Computed values

Compound; Case; Method; Result
Sc_Si defect 3.5 Å beneath the Ni-terminated (100) surface of δ-Ni2Si; axes b < a < c; rev-vdW-DF2; "height of Sc above the clean surface's top atoms -3.60 Å; displacement of Sc from the lattice site 0.10 Å; distance from Sc to the nearest Ni 2.45 Å; Bader charge of Sc 1.33 e; largest displacement of a host atom 0.21 Å"
Sc in place of one Co atom 0.9 Å below the Co/Si-terminated CoSi(100) surface; Sc relaxes off the site; rev-vdW-DF2; "height of Sc above the clean surface's top atoms -0.31 Å; displacement of Sc from the lattice site 0.83 Å; distance from Sc to the nearest Si 2.60 Å; distance from Sc to the nearest Co 2.66 Å; Bader charge of Sc 1.42 e; largest displacement of a host atom 1.20 Å"
Sc_Ru defect 2.2 Å beneath the CsCl-type RuSi(110) surface with mixed Ru/Si termination; -; rev-vdW-DF2; "height of Sc above the clean surface's top atoms -1.91 Å; displacement of Sc from the lattice site 0.30 Å; distance from Sc to the nearest Ru 2.61 Å; distance from Sc to the nearest Si 2.65 Å; Bader charge of Sc 1.31 e; largest displacement of a host atom 0.42 Å"